DFT results

[r2SCAN ΔSCF on r2SCAN+rVV10 geometries] clean Mo(110), S atom (bonded to 2 O, and to Mo of the surface) of intact adsorbed SO2, surface coverage 0.89 nm⁻² (remark: not checked against measurements; at best metastable, as a reacted form is lower): S 2p3/2 BE shift from S with 2 bonded O neighbors in SO2 vapor (WF of the adsorbate-free surface added) = -5.86 eV, sulfur 2p3/2 chemical shift (initial-state part, relative to sulfur bonded to 2 O in SO2 vapour, after adding the work function of the surface without adsorbates) = -1.09 eV, final-state (FS) term of the S 2p3/2 CLS (ref. S bound to 2 O in SO2 gas, adsorbate-free surface WF added) = -4.77 eV
[r2SCAN ΔSCF on r2SCAN+rVV10 geometries] clean anatase TiO2(101), S atom (bonded to H and C, and to Ti of the surface) of intact adsorbed MeSH, surface coverage 0.86 nm⁻² (remark: not checked against measurements): core-level S 2p3/2 binding-energy shift (relative to S bonded to H and C in gaseous MeSH) = -0.21 eV, initial-state part of the S 2p3/2 shift (relative to S bonded to H and C in gaseous MeSH) = 1.48 eV, final-state (screening) part of the S 2p3/2 shift (relative to S bonded to H and C in gaseous MeSH) = -1.69 eV
[r2SCAN ΔSCF on r2SCAN+rVV10 geometries] hydroxylated hexagonal La2O3(0001) surface at a coverage of 10.0 OH nm⁻², S atom (in SH; bonded to H, and to La of the surface; accepting 5 H bonds from O) of reacted H2S (split into SH (on La) and H (on O)), surface coverage 0.83 nm⁻² (remark: not checked against measurements; one of several forms of this termination; the surface is metastable, as it has a lower form; other products may be lower; a little less sure, as it converged slowly): sulfur 2p3/2 core-electron binding energy shift (ΔCEBE) from S bonded to 2 H in gaseous H2S = -5.41 eV, S 2p3/2 core-level shift minus its initial-state part, relative to S bonded to 2 H in gas-phase H2S = -2.31 eV
[r2SCAN ΔSCF on r2SCAN+rVV10 geometries] α-cristobalite SiO2(101) surface with 4.9 single silanol groups per nm², S atom (in C2H7NSSb; bonded to H and Sb) of the adsorbed product of the step O-Sb(NMe2)2* + H2S → O-Sb(NMe2)(SH)* + HNMe2 (earlier: Sb(NMe2)3 binds at O-H and loses NMe2 as HNMe2), surface coverage 0.61 nm⁻² (remark: not checked against measurements; the product may have lower forms; less sure, as electrons probably drifted into a level that the hole pulls down): sulfur 2p3/2 core-electron binding energy shift (ΔCEBE) from S bonded to 2 H in gaseous H2S = -1.71 eV, S 2p3/2 core-level shift minus its initial-state part, relative to S bonded to 2 H in gas-phase H2S = -1.97 eV